Computed values

TASK gives a two-dimensional (2D) nanosheet of monoclinic Cl$_{2}$O$_{2}$Pb$_{2}$Sr (C2/m) (2L) an electron affinity of 2.09 eV.

HSE06 hybrid DFT gives the (010) surface of Sr2ZnNAs (P21/m) (8.0 Å film) an electron affinity of 2.42 eV.